LDA predicts that a (010)-oriented surface of Hg2Zn3S4Se (space group No. 44) (5.9 Å film) has a valence band maximum below the vacuum level of 5.37 eV.

r2SCAN+rVV10 predicts that a freestanding sheet of Hf3ZrSe8 (space group No. 12) (2 layers) has a valence band maximum below the vacuum level of 5.91 eV.

LDA predicts that P replacing O (P_O) (site 1 of 3) in a sheet of MoO3 (molybdic oxide) (8.33% P) (remark: doubtful) has a valence band maximum below the vacuum level of 7.58 eV.

WC gives a (11-20)-oriented surface of Cd2PCl (space group No. 160) (4.3 Å film) a valence band maximum below the vacuum level of 5.65 eV.